Computed values

Within GW (G0W0 from PBE), ZrSnO4 (space group P-3m1) (+1.5% biaxial strain in the (0001) plane, other dimensions held) is found to have a computed direct band gap of 3.367 eV.